Computed values

a substrate-free HfO2 film 6 cation layers thick, cut parallel to the (100) plane of the antipolar Pbca crystal (2 O removed from each face of the 26 Å² slab cell with 2 F added for each one, indexed using cell edges of 10.0, 5.2 and 5.0 Å) was studied in r2SCAN+rVV10 (remark: not checked against measurements), where its interlayer relaxation between cation layers 1 and 2 relative to the bulk (numbered from the surface, averaged over both faces) equals 10.2 %, its interlayer relaxation between cation layers 2 and 3 relative to the bulk (numbered from the surface, averaged over both faces) equals -1.0 % and its interlayer relaxation between cation layers 3 and 4 relative to the bulk (numbered from the surface, averaged over both faces) equals 1.6 %.

a freestanding ZrO2 membrane with (111) faces and 5 cation layers, derived from the monoclinic P21/c polymorph (each surface carrying 5 added H2O per 49 Å²) was studied in r2SCAN+rVV10 (remark: not checked against measurements), where its interlayer relaxation between cation layers 1 and 2 relative to the bulk (numbered from the surface, averaged over both faces) equals 0.1 % and its interlayer relaxation between cation layers 2 and 3 relative to the bulk (numbered from the surface, averaged over both faces) equals 0.2 %.